DFT results

1. elementary step Rh(CH2CHCH2)(CO)2* → Rh(CO)2* + CH2CHCH2* on Rh(211) at an H precoverage of 11.2 nm⁻², supercell area of 1.07 nm²: RPBE//rev-vdW-DF2 (remark: it binds differently on the clean surface; the clean surface's value is doubtful) TS energy shift, covered minus clean surface, gas-referenced 1.57 eV
2. SiH(CH3)3(a) → Si(CH3)3(a) + H(a) on Ir(111) precovered with 1.9 hexafluoroacetylacetonato ligands/nm², 1.61 nm² cell, hfac: hexafluoroacetylacetonate: rev-vdW-DF2 (remark: this method missed its lab check on clean surfaces' barriers; the clean surface's value is doubtful; the clean surface's cell may differ in width) TS energy shift, covered minus clean surface, gas-referenced -0.30 eV
3. elementary step CH3CH(CH3)OH* → CH3CH(CH3)O* + H* over Mo(110) in the presence of 1.7 adsorbed PhEt molecules per nm², 1.75 nm² cell, PhEt: ethylbenzene: rev-vdW-DF2 (remark: this method missed its lab check on clean surfaces' barriers; the search may have missed a lower arrangement of the layer; the clean surface's cell may differ in width) TS energy shift, covered minus clean surface, gas-referenced 0.18 eV
4. elementary step Ru(PF3)5* → Ru(PF3)4* + PF3* on Ru(0001) in the presence of 1.9 preadsorbed PF3 per nm², supercell area of 1.59 nm²: r2SCAN+rVV10//rev-vdW-DF2 (remark: the same calculation in rev-vdW-DF2 missed its lab check on clean surfaces' barriers; the saddle is mainly another motion than the bond's breaking; the clean surface's value is doubtful; further bonds break past the saddle) TS energy shift, covered minus clean surface, gas-referenced -0.25 eV
5. HF* → F* + H* on Al-terminated Al3Ta(110) with 17.2 F/nm² preadsorbed, supercell area of 1.4 nm²: r2SCAN+rVV10//rev-vdW-DF2 (remark: the same calculation in rev-vdW-DF2 missed its lab check on clean surfaces' barriers; the layer has a lower arrangement that the search missed; the surface itself rearranges; counts from the reactant's rearranged layer; the top may be too high, as its layer is in a higher form than the reactant's; may include a further rebuilding of the surface; the layer is metastable; it binds differently on the clean surface) TS energy shift, covered minus clean surface, gas-referenced 0.83 eV
6. reaction Ni(iPr-dad)2* → Ni(iPr-dad)* + iPr-dad* on Ni/Si-terminated NiSi(111) precovered with 3.9 CH3 per nm², 1.54 nm² cell, iPr-dad: 1,4-diisopropyl-1,4-diazabutadiene: r2SCAN+rVV10//rev-vdW-DF2 (remark: the same calculation in rev-vdW-DF2 missed its lab check on clean surfaces' barriers; the clean surface's value is doubtful; DFT didn't follow the whole path; it binds differently on the clean surface) TS energy shift, covered minus clean surface, gas-referenced 2.35 eV